Simulation summary

| Crystal | Space group | System | Theory | Result |
|---|---|---|---|---|
| pyrochlore AgTaO3 | Fd-3m | +2.4% biaxial strain in the (110) plane | MACE-MPA-0 (machine-learned potential) | energy relative to the unstrained cell 12.16 meV/atom; mean in-plane stress, positive in tension 5.464 GPa |
| MgZnO2 | C2/m, monoclinic | -1% uniaxial strain along [001] | rigid-ion Morse (force field) | energy relative to the unstrained cell 0.802 meV/atom; uniaxial stress, positive in tension -2.769 GPa |
| MgCdSn2O6 | R3, rhombohedral | +1.5% biaxial strain in the (11-20) plane | GGA-PBE | energy relative to the unstrained cell 3.506 meV/atom; mean in-plane stress, positive in tension 3.089 GPa |
| TiSn3S8 | R-3m, rhombohedral | -1% uniaxial strain along [1-100] | GGA-PBEsol | energy relative to the unstrained cell 0.482 meV/atom; uniaxial stress, positive in tension -0.605 GPa |
| RuRhCo2Al4 | Pmm2, orthorhombic | +1% uniaxial strain along [001] | MACE-MPA-0 (machine-learned potential) | energy relative to the unstrained cell 1.137 meV/atom; uniaxial stress, positive in tension 2.884 GPa |
| LaLuO3 | P3m1, trigonal | +3% biaxial strain in the (0001) plane, other dimensions held | MACE-MPA-0+D3(BJ) (machine-learned potential) | energy relative to the unstrained cell 25.45 meV/atom; mean in-plane stress, positive in tension 8.912 GPa |
| MgTiS3 | P1 | +1.5% shear strain between [100] and [010] | MACE-MPA-0 (machine-learned potential) | energy relative to the unstrained cell 0.448 meV/atom; shear stress 0.472 GPa |
| GaAlP2 | R3m, rhombohedral | -2.25% biaxial strain in the (11-20) plane, other dimensions held | GFN1-xTB (tight binding) | energy relative to the unstrained cell 12.02 meV/atom; mean in-plane stress, positive in tension -4.158 GPa |
| PbO | - | free-standing 2D crystal, -1% biaxial strain in its plane | SevenNet-0 (machine-learned potential) | energy relative to the unstrained cell 1.466 meV/atom; mean in-plane stress, positive in tension -0.585 N/m |
| Se | P3_121, trigonal | -1.6% biaxial strain in the (0001) plane | PBE+D3 | energy relative to the unstrained cell 2.056 meV/atom; mean in-plane stress, positive in tension -0.486 GPa |
| Ba2Ni5Ge4 | C2/m, monoclinic | +0.8% biaxial strain in the (010) plane | PET-OMat-S (machine-learned potential) | energy relative to the unstrained cell 1.157 meV/atom; mean in-plane stress, positive in tension 1.119 GPa |
| AlBNAs | P-6m2, hexagonal | -0.5% biaxial strain in the (0001) plane | PBE+D3(BJ) | energy relative to the unstrained cell 1.335 meV/atom; mean in-plane stress, positive in tension -2.789 GPa |
| Ti3CN2 | P-3m1, trigonal | +3% shear strain between [0001] and [11-20] | PET-OMAD-S (machine-learned potential) | energy relative to the unstrained cell 5.343 meV/atom; shear stress 6.019 GPa |
| TiO2 | P6_222, hexagonal | +1.5% shear strain between [1-100] and [11-20] | GGA-PBEsol | energy relative to the unstrained cell 0.258 meV/atom; shear stress 0.290 GPa |
| Ba3SrNb2O9 | P6_3/mmc, hexagonal | -0.75% biaxial strain in the (0001) plane | PET-OMat-S+D3(BJ) (machine-learned potential) | energy relative to the unstrained cell 1.012 meV/atom; mean in-plane stress, positive in tension -1.298 GPa |
| HfZrSe4 | - | sheet, +2.4% uniaxial strain in its plane, at right angles to a shortest lattice vector, other dimensions held | MACE-MPA-0+D3(BJ) (machine-learned potential) | energy relative to the unstrained cell 4.776 meV/atom; uniaxial stress, positive in tension 1.515 N/m |